zinc-blende GeSi (F-43m, No. 216), Ni substituting for Si (NiSi) | r²SCAN | Bader charge of the Ni atom in charge state -1 -0.17 e
NiCl2(10-14), top Ni atom (originally bonded to 5 Cl) carrying 2 H (the surface has 2 Cl fewer), simulation cell with a 1.44 nm² cross-section parallel to the surface | r2SCAN+rVV10 (remark: includes a rearrangement of the surface) | Bader net atomic charge (NAC) of Ni 0.55 e | summed ligand Bader charge -0.37 e | outward displacement of the Ni atom -0.35 Å | smallest bond length linking the nickel atom to the surface 2.20 Å | number of remaining Ni–surface bonds 2
anatase titanium dioxide (I41/amd, No. 141), Ni substituting for Ti (NiTi) | r²SCAN | Bader charge of the Ni atom in charge state +3 1.62 e | Bader charge of the Ni atom in charge state +2 1.58 e | Bader charge of the Ni atom in charge state 0 1.63 e | Bader charge of the Ni atom in charge state -1 1.55 e | Bader charge of the Ni atom in charge state -2 1.38 e
rutile SnO2 (P42/mnm), interstitial Ni | r²SCAN | Bader charge of the Ni atom in charge state +3 1.38 e | Bader charge of the Ni atom in charge state +2 1.20 e